Task: estimate the DFT-r2SCAN result for VPt7Ge2 in I4/mmm.
Answer: magnitude of m_s(V) with SOC 1.63 μB

Task: estimate the DFT-r2SCAN result for Sr2TiPt4Sn3 in P-4m2.
Answer: magnitude of m_s(Ti) with SOC 0.82 μB